DFT-PBEsol run on BaAg2SiSe2Te2 [Fmm2], (1 1 0) slab, 3.6 Å slab finished: electron affinity = 3.55 eV
DFT (LDA) run on Cs2Tl3Cl5 [C2/m], (100) surface, 20.0 Å film finished: electron affinity = 2.51 eV
DFT (LDA) run on Pb2Sn2S3Te [P-1], (1 0 0) slab, 20.7 Å slab (remark: doubtful: the cells may differ in a second way, such as a distortion that only some of them made, so their differences needn't come from the stated change) finished: electron affinity = 4.65 eV
r2SCAN+D3(BJ) run on Sc2S3 [Fddd], (0 0 1) slab, 21.8 Å slab finished: electron affinity = 4.25 eV
BEEF-vdW run on CdZnO2 [Cmc21], (010) surface, 6.3 Å film finished: electron affinity = 5.21 eV
rVV10 run on Ge2PtS2Te2 [C2/m], sheet, 3-layer-thick film finished: electron affinity = 5.56 eV
r2SCAN+SOC run on CuAsSe [Pnma], (1 0 0) slab, 5.8 Å slab finished: electron affinity = 4.48 eV
HISS run on ZrP2O6F2, sheet finished: electron affinity = 2.85 eV
LAK run on TeO2 [Ima2], (1 0 0) slab, 10.4 Å slab (remark: doubtful: the cells may differ in a second way, such as a distortion that only some of them made, so their differences needn't come from the stated change) finished: electron affinity = 3.92 eV
DFT (r2SCAN) run on InAl4PSb4 [I-4], (100) surface, 19.2 Å film finished: electron affinity = 4.38 eV
hybrid DFT (HSE06) run on MnCoB2 [Pmc21], (0 1 0) slab, 4.0 Å slab (remark: doubtful) finished: electron affinity = 4.34 eV
DFT (LDA) run on Sn2HgS3 [I4/mmm], (1 0 0) slab, 8.1 Å slab finished: electron affinity = 3.86 eV
r2SCAN+D4 run on MgZnS2 [I-42d], (1 1 0) slab, 5.9 Å slab finished: electron affinity = 2.91 eV
HSEsol+SOC run on InTaOBr4 [C2], sheet, 4 layers finished: electron affinity = 5.06 eV
DFT-PBEsol run on AgCd2AlO4 [I-42m], (1 0 0) slab, 7.6 Å slab finished: electron affinity = 6.21 eV
TASK run on HfTeSe4 [C2/m], sheet, 1 layer thick finished: electron affinity = 4.16 eV